crystal; symmetry; case; functional; remark; formation energy [eV per atom]; lab value
TiBr2Cl; Amm2, no. 38; -; N12; doubtful: it includes the strain energy of another functional's geometry; -1.33; -
CsRbAgBi; Ama2, no. 40; -; vdW-DF3-opt2; doubtful: it includes the strain energy of another functional's geometry; -0.35; -
CdBe3S3Se; Amm2, no. 38; -; PET-MAD-S 1.6 (machine-learned potential); -; -0.93; -
PbMgYTaO6; F-43m, no. 216; -; AM05; doubtful: it includes the strain energy of another functional's geometry; -2.57; -
YAsO4; P2_1/c, no. 14; -; vdW-DF-cx; doubtful: it includes the strain energy of another functional's geometry; -2.23; -
Pd4AuIn; C2/m, no. 12; -; MACE-MPA-0 (machine-learned potential); -; -0.32; -
HfSeH2; R3m, no. 160; -; r²SCAN; -; -0.87; -
BaSr3O3; Ima2, no. 46; -; HSE06; -; -2.19; -
Sb2Te3; R-3c, no. 167; -; LDA; doubtful: it includes the strain energy of another functional's geometry; 0.03; Sb2Te3 (rhombohedral, R-3m): formation enthalpy = -56.5 kJ/mol (298 K)
WRhNi2; P4/mmm, no. 123; -; LDA; doubtful: it includes the strain energy of another functional's geometry; -0.05; -
ZnTaVO6; Cm, no. 8; -; PBEsol; -; -2.34; -
Ni2AgCu5; C2/m, no. 12; -; PBEsol; -; 0.07; -
C10H8FNO2S; P-1, no. 2; -; r²SCAN; doubtful: it includes the strain energy of another functional's geometry; -0.20; -
Mn2Co4AlGe; R-3m; -; RPA@PBEsol; doubtful: it includes the strain energy of another functional's geometry; -0.27; -
Cu2CdSiSe4; I-42m, no. 121; -; rSCAN; -; -0.47; -
Cd2SnPbAs2Sb2; P1, no. 1; -; SCAN; doubtful: it includes the strain energy of another functional's geometry; -0.03; -
Fe2Ru5Si; Pbam, no. 55; -; r²SCAN; not the ground state; -0.08; -
ordered Sn0.375Ge0.625Se; Cm, no. 8; Cm ordering, 75% unlike pairs; r²SCAN; doubtful: it includes the strain energy of another functional's geometry; -0.29; -
Cs4Cu2PBi; Amm2, no. 38; -; WC; doubtful: it includes the strain energy of another functional's geometry; -0.27; -
Fe6TlSn; P4/mmm, no. 123; -; AM05; doubtful: it includes the strain energy of another functional's geometry; 0.26; -
CaMnO2; P4/mmm, no. 123; -; r²SCAN; not the ground state; -2.55; -
ordered Cs0.5K0.5BaSb; P-6m2, no. 187; -; PBEsol; -; -0.81; -
Hf3Si5C8; P3m1, no. 156; -; r²SCAN; doubtful; -0.19; -
Li3NpS4; C2/c, no. 15; -; PBEsol; -; -1.26; -